the reaction HF* → F* + H* on Si-terminated IrSi(011) (axes b < a < c) precovered with 10.2 F per nm², 1.57 nm² cell | harmonic transition-state theory on RPBE//rev-vdW-DF2 (remark: the surface itself rearranges; the layer rearranges into a lower form than its reference; an adsorbed state may be short-lived; the layer has a lower arrangement that the search missed; counts from the reactant's rearranged layer; the search may have missed a lower arrangement of the layer; may include a further rebuilding of the surface) | log10 k_f(200 °C) in s⁻¹: 3.3 | log10 k_f(300 °C) in s⁻¹: 4.8 | log10 k_f(400 °C) in s⁻¹: 5.9
surface reaction WO2(C2H5)Cl(ads) + H(ads) → WO2Cl(ads) + C2H6(ads) on W(110) | harmonic transition-state theory on r²SCAN+rVV10//rev-vdW-DF2 (remark: the same calculation in rev-vdW-DF2 missed its lab check on barriers) | log10 of the forward rate constant in s⁻¹ at 200 °C, per site at unit coverages: -4.0 | log10 of the forward rate constant in s⁻¹ at 300 °C, per site at unit coverages: -0.9 | log10 of the forward rate constant in s⁻¹ at 400 °C, per site at unit coverages: 1.2 | log10 of the backward rate constant in site⁻¹ s⁻¹ at 300 °C and unit coverages: 1.6
loss of one H atom from adsorbed CH3C(C)CH2 to the surface, forming CH3C(C)CH* and H*, on Si-terminated Mo5Si3(110) | harmonic transition-state theory on RPBE//rev-vdW-DF2 | log10 k_f(200 °C) in s⁻¹: 3.0 | log10 k_f(300 °C) in s⁻¹: 4.9 | log10 k_f(400 °C) in s⁻¹: 6.3 | log10 of the backward rate constant in site⁻¹ s⁻¹ at 300 °C and unit coverages: 5.1
elementary step CCO* → CO* + C* over Mo(321) in the presence of 18.9 preadsorbed O* per nm², 1.11 nm² cell | harmonic transition-state theory on RPBE//rev-vdW-DF2 (remark: the surface itself rearranges; the layer rearranges into a lower form than its reference; an adsorbed state may be short-lived; the layer has a lower arrangement that the search missed; counts from the reactant's rearranged layer; may include a further rebuilding of the surface) | log10 k_f(200 °C) in s⁻¹: -6.2 | log10 k_f(300 °C) in s⁻¹: -2.7 | log10 k_f(400 °C) in s⁻¹: -0.3
the reaction CNH2* → NH2* + C* on Pt(111) | harmonic transition-state theory on rev-vdW-DF2 (remark: this method missed its lab check on barriers) | log10 k_f(200 °C) in s⁻¹: -9.2 | log10 k_f(300 °C) in s⁻¹: -5.4 | log10 k_f(400 °C) in s⁻¹: -2.8 | log10 of the backward rate constant in site⁻¹ s⁻¹ at 300 °C and unit coverages: 2.7
cyclo[C(CH2CH3)(SiH2)CHCHCHCH]* → EtCp* + SiH2* on Co/Si-terminated CoSi2(110) | harmonic transition-state theory on rev-vdW-DF2 (remark: this method missed its lab check on barriers) | log10 k_f(200 °C) in s⁻¹: 6.6 | log10 k_f(300 °C) in s⁻¹: 8.0 | log10 k_f(400 °C) in s⁻¹: 9.0 | log10 of the backward rate constant in site⁻¹ s⁻¹ at 300 °C and unit coverages: 6.1
the reaction Ti(cyclo[CCHCHCHCHCH])(C6H6)* → Ti(C6H6)* + cyclo[CCHCHCHCHCH]* on Si/Ti-terminated Ti5Si3(0001) | harmonic transition-state theory on RPBE//rev-vdW-DF2 (remark: the program warned about an electronic state; a much lower path may exist) | log10 k_f(200 °C) in s⁻¹: 1.3 | log10 k_f(300 °C) in s⁻¹: 3.3 | log10 k_f(400 °C) in s⁻¹: 4.8 | log10 of the backward rate constant in site⁻¹ s⁻¹ at 300 °C and unit coverages: 4.1
reaction Ti(N(CH3)2)3(Cp)* → Ti(CH3NCH2)(N(CH3)2)2(Cp)* + H* on N/Ti-terminated TiN(100) | harmonic transition-state theory on rev-vdW-DF2 (remark: this method missed its lab check on barriers; the barrier may be too low, as DFT didn't follow the whole path) | log10 k_f(200 °C) in s⁻¹: 4.8 | log10 k_f(300 °C) in s⁻¹: 6.1 | log10 k_f(400 °C) in s⁻¹: 7.0 | log10 of the backward rate constant in site⁻¹ s⁻¹ at 300 °C and unit coverages: 3.0 | log₁₀ of the surface reaction probability per collision from the gas phase at 300 °C: -7.5
the reaction AlClI* → AlCl* + I* on Al-terminated Ni2Al3(10-11) | harmonic transition-state theory on r²SCAN+rVV10//rev-vdW-DF2 (remark: the same calculation in rev-vdW-DF2 missed its lab check on barriers) | log10 k_f(200 °C) in s⁻¹: 11.9 | log10 k_f(300 °C) in s⁻¹: 11.9 | log10 k_f(400 °C) in s⁻¹: 11.9 | log10 of the backward rate constant in site⁻¹ s⁻¹ at 300 °C and unit coverages: 5.9
cleavage of Si3H8* into SiH3SiHSiH3* + H* on a NbSi2(10-12) slab terminated by Si and pre-covered by 7.8 CH3 per nm², 1.53 nm² cell | harmonic transition-state theory on rev-vdW-DF2 (remark: this method missed its lab check on clean surfaces' barriers; the surface itself rearranges; it may split as it lands; the barrier may be too high, as the path starts above the reactants' lowest state; the layer rearranges into a higher form than its reference, and a lower one may exist; may include a further rebuilding of the surface) | log10 k_f(200 °C) in s⁻¹: -4.6 | log10 k_f(300 °C) in s⁻¹: -2.0 | log10 k_f(400 °C) in s⁻¹: -0.2
the reaction Hf(CH3O)* + H* → Hf* + CH3OH* on Si-terminated HfSi(210) (axes b < c < a) | harmonic transition-state theory on r²SCAN+rVV10//rev-vdW-DF2 (remark: the same calculation in rev-vdW-DF2 missed its lab check on barriers; the saddle is only one stage's, and another may be higher; the barrier may be too low, as DFT didn't follow the whole path; DFT didn't follow the whole path) | log10 of the forward rate constant in s⁻¹ at 200 °C, per site at unit coverages: -14.2 | log10 of the forward rate constant in s⁻¹ at 300 °C, per site at unit coverages: -9.4 | log10 of the forward rate constant in s⁻¹ at 400 °C, per site at unit coverages: -5.9 | log10 of the backward rate constant in site⁻¹ s⁻¹ at 300 °C and unit coverages: 6.2
elementary step *SiBrCl → *SiCl + *Br on tetragonal-phase MoSi2(110) with mixed Mo/Si termination | harmonic transition-state theory on optB88-vdW//rev-vdW-DF2 (remark: the same calculation in rev-vdW-DF2 missed its lab check on barriers) | log10 k_f(200 °C) in s⁻¹: 11.8 | log10 k_f(300 °C) in s⁻¹: 12.0 | log10 k_f(400 °C) in s⁻¹: 12.0 | log10 of the backward rate constant in site⁻¹ s⁻¹ at 300 °C and unit coverages: 8.4
step RuCl4* → RuCl3* + Cl* on Si-precovered CsCl-type RuSi(110) (Ru/Si termination, 14.4 Si nm⁻²), 0.97 nm² cell | harmonic transition-state theory on rev-vdW-DF2 (remark: this method missed its lab check on clean surfaces' barriers; no saddle was found on the path; further bonds break past the saddle) | log10 k_f(200 °C) in s⁻¹: -18.0 | log10 k_f(300 °C) in s⁻¹: -12.2 | log10 k_f(400 °C) in s⁻¹: -8.2 | log₁₀ of the surface reaction probability per collision from the gas phase at 300 °C: 0.0
Al(CH3)2Cl* → Al(CH3)2* + Cl* on NiAl(110) (Al/Ni-terminated) with 1.2 nm⁻² of preadsorbed N,N'-diisopropylacetamidinate, 1.64 nm² cell, iPr-amd: N,N'-diisopropylacetamidinate | harmonic transition-state theory on RPBE//rev-vdW-DF2 (remark: may be too fast, as any rise to the separated fragments isn't counted; the reactant is unbound in this method, so this means little) | log10 k_f(200 °C) in s⁻¹: 7.5 | log10 k_f(300 °C) in s⁻¹: 8.4 | log10 k_f(400 °C) in s⁻¹: 9.1
dissociation of adsorbed ScI3 into adsorbed ScI2 and I on CH3-precovered Al/Sc-terminated Al3Sc(111) (8.6 CH3/nm²), 1.16 nm² cell | harmonic transition-state theory on r²SCAN+rVV10//rev-vdW-DF2 (remark: the same calculation in rev-vdW-DF2 missed its lab check on clean surfaces' barriers; may be too fast, as any rise to the separated fragments isn't counted) | log10 k_f(200 °C) in s⁻¹: -5.1 | log10 k_f(300 °C) in s⁻¹: -2.1 | log10 k_f(400 °C) in s⁻¹: 0.1 | log10 of the reactive sticking probability at 300 °C, assuming no blocking by the layer: -6.7
decomposition of HCOOH* to HCOO* + H* over Rh(111) in the presence of coadsorbed cyclopentadienyl (Cp) at 1.3 nm⁻², 1.57 nm² cell | harmonic transition-state theory on RPBE//rev-vdW-DF2 | log10 k_f(200 °C) in s⁻¹: 9.8 | log10 k_f(300 °C) in s⁻¹: 10.4 | log10 k_f(400 °C) in s⁻¹: 10.7 | log10 of the backward rate constant in site⁻¹ s⁻¹ at 300 °C and unit coverages: 6.1
the reaction Si2H6* → SiH3SiH2* + H* on Ni-terminated δ-Ni2Si(100) (axes b < a < c) precovered with 2.9 PF3 per nm², 1.05 nm² cell | harmonic transition-state theory on rev-vdW-DF2 (remark: this method missed its lab check on clean surfaces' barriers; the layer rearranges into a higher form than its reference, and a lower one may exist; it may split as it lands) | log10 k_f(200 °C) in s⁻¹: 13.0 | log10 k_f(300 °C) in s⁻¹: 13.1 | log10 k_f(400 °C) in s⁻¹: 13.1
Al(N(CH3)2)F* → AlF* + N(CH3)2* on the Al-terminated D0_23-ZrAl3(110) surface | harmonic transition-state theory on r²SCAN+rVV10//rev-vdW-DF2 (remark: the same calculation in rev-vdW-DF2 missed its lab check on barriers) | log10 k_f(200 °C) in s⁻¹: 3.5 | log10 k_f(300 °C) in s⁻¹: 5.3 | log10 k_f(400 °C) in s⁻¹: 6.5 | log10 of the backward rate constant in site⁻¹ s⁻¹ at 300 °C and unit coverages: 5.8
reaction Ir(EtCp)(chd)* + O* → Ir(cyclo[C(CH2CH2)CHCHCHCH])(chd)* + OH* on Ir(100), chd: 1,3-cyclohexadiene | harmonic transition-state theory on r²SCAN+rVV10//rev-vdW-DF2 (remark: the same calculation in rev-vdW-DF2 missed its lab check on barriers; an adsorbed state has a lower form, perhaps behind a barrier) | log10 of the forward rate constant in s⁻¹ at 200 °C, per site at unit coverages: 3.6 | log10 of the forward rate constant in s⁻¹ at 300 °C, per site at unit coverages: 5.1 | log10 of the forward rate constant in s⁻¹ at 400 °C, per site at unit coverages: 6.2
the reaction Hf(NH2)Br3* + H* → Hf(NH2)Br2* + HBr* on Hf/N-terminated HfN(100) | harmonic transition-state theory on optB88-vdW//rev-vdW-DF2 (remark: the same calculation in rev-vdW-DF2 missed its lab check on barriers; a lower path, on which other bonds change too, may exist; freeing the products takes more than this barrier; a reactant or product has no intact minimum) | log10 of the forward rate constant in s⁻¹ at 200 °C, per site at unit coverages: -21.2 | log10 of the forward rate constant in s⁻¹ at 300 °C, per site at unit coverages: -15.1 | log10 of the forward rate constant in s⁻¹ at 400 °C, per site at unit coverages: -10.9
(CH3)2NNH2(ads) → CH3N(CH2)NH2(ads) + H(ads) on Ru(0001) at a F precoverage of 11.8 nm⁻², 1.02 nm² cell | harmonic transition-state theory on rev-vdW-DF2 (remark: this method missed its lab check on clean surfaces' barriers; the barrier may be too high, as the path starts above the reactants' lowest state; may be too fast, as any rise to the separated fragments isn't counted) | log10 k_f(200 °C) in s⁻¹: 3.9 | log10 k_f(300 °C) in s⁻¹: 5.3 | log10 k_f(400 °C) in s⁻¹: 6.2
CH2C(O)CHC(CH2)O* → CH2C(O)CHC(CH)O* + H* on Al/Ru-terminated RuAl(110) | harmonic transition-state theory on RPBE//rev-vdW-DF2 | log10 k_f(200 °C) in s⁻¹: 12.1 | log10 k_f(300 °C) in s⁻¹: 12.3 | log10 k_f(400 °C) in s⁻¹: 12.4 | log10 of the backward rate constant in site⁻¹ s⁻¹ at 300 °C and unit coverages: 8.8
dissociation of Al(CH3CH(CH2)CH3)2(Cp)* into Al(CH3CH(CH2)CH3)(Cp)* and CH3CH(CH2)CH3* on Al/Co-terminated CoAl(110) | harmonic transition-state theory on RPBE//rev-vdW-DF2 (remark: an adsorbate's ring lies on the surface, and has nearly left its metal) | log10 k_f(200 °C) in s⁻¹: 8.3 | log10 k_f(300 °C) in s⁻¹: 9.0 | log10 k_f(400 °C) in s⁻¹: 9.6
surface reaction SiH2CH2CHCH2(a) → CH2CHCH2(a) + SiH2(a) on NiSi(010) terminated by both Ni and Si atoms (cell with b < a < c) | harmonic transition-state theory on RPBE//rev-vdW-DF2 | log10 k_f(200 °C) in s⁻¹: 4.2 | log10 k_f(300 °C) in s⁻¹: 5.8 | log10 k_f(400 °C) in s⁻¹: 6.9 | log10 of the backward rate constant in site⁻¹ s⁻¹ at 300 °C and unit coverages: 5.1
the reaction AlH(CH3)2I* → Al(CH3)2I* + H* on Al/Cu-terminated η2-CuAl(001) (axes b < c < a) | harmonic transition-state theory on optB88-vdW//rev-vdW-DF2 (remark: the same calculation in rev-vdW-DF2 missed its lab check on barriers; the barrier may be too low, as DFT didn't follow the whole path) | log10 k_f(200 °C) in s⁻¹: 2.1 | log10 k_f(300 °C) in s⁻¹: 3.8 | log10 k_f(400 °C) in s⁻¹: 5.1 | log10 of the backward rate constant in site⁻¹ s⁻¹ at 300 °C and unit coverages: 4.7
the reaction Mo(CO)* → Mo* + CO* on Mo/N-terminated β-Mo2N(001) | harmonic transition-state theory on optB88-vdW//rev-vdW-DF2 (remark: the same calculation in rev-vdW-DF2 missed its lab check on barriers; an earlier saddle may be higher) | log10 k_f(200 °C) in s⁻¹: 10.4 | log10 k_f(300 °C) in s⁻¹: 11.0 | log10 k_f(400 °C) in s⁻¹: 11.3 | log10 of the backward rate constant in site⁻¹ s⁻¹ at 300 °C and unit coverages: 11.7
the reaction Ti(CH3)Cl3* → Ti(CH2)Cl3* + H* on Al-terminated Al3Ti(110) precovered with 17.1 H per nm², 1.4 nm² cell | harmonic transition-state theory on optB88-vdW//rev-vdW-DF2 (remark: the same calculation in rev-vdW-DF2 missed its lab check on clean surfaces' barriers; the search may have missed a lower arrangement of the layer; a lower path may have been missed; may be too fast, as any rise to the separated fragments isn't counted) | log10 k_f(200 °C) in s⁻¹: 0.5 | log10 k_f(300 °C) in s⁻¹: 2.6 | log10 k_f(400 °C) in s⁻¹: 4.0
reaction Ni(CH2CHCH2)(Cp)* → Ni(CH2CHCH2)* + (Cp)* on Si-terminated NiSi2(111) precovered with 7.8 Cl per nm², 1.15 nm² cell | harmonic transition-state theory on optB88-vdW//rev-vdW-DF2 (remark: the same calculation in rev-vdW-DF2 missed its lab check on clean surfaces' barriers; the surface itself rearranges; the layer rearranges into a higher form than its reference, and a lower one may exist; DFT didn't follow the whole path; may be too fast, as any rise to the separated fragments isn't counted) | log10 k_f(200 °C) in s⁻¹: -15.6 | log10 k_f(300 °C) in s⁻¹: -10.8 | log10 k_f(400 °C) in s⁻¹: -7.4 | log10 of the reactive sticking probability at 300 °C, assuming no blocking by the layer: -20.8
reaction Al(C2H5)3* → Al(C2H5)2* + C2H5* on Al-terminated θ-CuAl2(001) precovered with 2.2 Me-amd per nm², 1.83 nm² cell, Me-amd: N,N'-dimethylacetamidinate | harmonic transition-state theory on rev-vdW-DF2 (remark: this method missed its lab check on clean surfaces' barriers; the surface itself rearranges; the layer has a lower arrangement that the search missed; the barrier may be too high, as the path starts above the reactants' lowest state; the saddle has no imaginary mode on a rigid slab; the layer rearranges into a higher form than its reference, and a lower one may exist; may be too fast, as any rise to the separated fragments isn't counted) | log10 k_f(200 °C) in s⁻¹: 4.7 | log10 k_f(300 °C) in s⁻¹: 5.7 | log10 k_f(400 °C) in s⁻¹: 6.5
cleavage of Si2Cl6* into SiCl2SiCl3* + Cl* on a TaSi2(10-12) slab terminated by Si and pre-covered by 6.5 CH3O per nm², 1.53 nm² cell | harmonic transition-state theory on RPBE//rev-vdW-DF2 (remark: the surface itself rearranges; the barrier may be too low, as DFT didn't follow the whole path; may be too fast, as any rise to the separated fragments isn't counted; the reactant is unbound in this method, so this means little) | log10 k_f(200 °C) in s⁻¹: -6.2 | log10 k_f(300 °C) in s⁻¹: -2.8 | log10 k_f(400 °C) in s⁻¹: -0.5
the reaction SiH3CH3* → SiH2CH3* + H* on Si-terminated MnP-type RhSi(011) (axes b < a < c) precovered with 4.4 PF3 per nm², 1.58 nm² cell | harmonic transition-state theory on RPBE//rev-vdW-DF2 (remark: the reactant is unbound in this method, so this means little) | log10 k_f(200 °C) in s⁻¹: 3.0 | log10 k_f(300 °C) in s⁻¹: 4.3 | log10 k_f(400 °C) in s⁻¹: 5.3
reaction Ti(CH3)Cl3* → Ti(CH2)Cl3* + H* on Al-terminated γ-TiAl(110) precovered with 8.8 Cl per nm², 1.37 nm² cell | harmonic transition-state theory on optB88-vdW//rev-vdW-DF2 (remark: the same calculation in rev-vdW-DF2 missed its lab check on clean surfaces' barriers; the surface itself rearranges; the layer rearranges into a lower form than its reference; an adsorbed state may be short-lived; the layer has a lower arrangement that the search missed; counts from the reactant's rearranged layer; the search may have missed a lower arrangement of the layer; may include a further rebuilding of the surface; the layer is metastable; may be too fast, as any rise to the separated fragments isn't counted) | log10 k_f(200 °C) in s⁻¹: -1.0 | log10 k_f(300 °C) in s⁻¹: 1.2 | log10 k_f(400 °C) in s⁻¹: 2.8